First-principles data

Formula  Symmetry  Theory  Mixing energy relative to GaN and GaP in the F$\bar{4}$3m structure [meV/atom]
cubic Ga$_{4}$P$_{3}$N  P$\bar{4}$3m  PET-OMat-S (machine-learned potential)  140.7